Zn$_{2}$Ag$_{5}$Mg (I4/mcm), neutral $\mathrm{V_{Zn}}$, 32-atom cell, μ$_{i}$ = μ$_{i}$(pure element)
functional: r2SCAN meta-GGA
remark: doubtful
formation energy: 0.39 eV

SnAg$_{4}$ (I4/m), (110) surface plane, thickness t = 4.6 Å
functional: HSE06 hybrid DFT
work function: 3.82 eV

YFBr2 (Immm), sheet, 3 layers
functional: r²SCAN+D3(BJ)
calculated band gap: 4.11 eV

Sn$_{3}$GeSi$_{10}$ (R3m), neutral $\mathrm{V_{Si}}$ (site 7 of 10), supercell of 42 atoms
functional: r2SCAN meta-GGA
calculated gap between filled and empty levels: 0.000 eV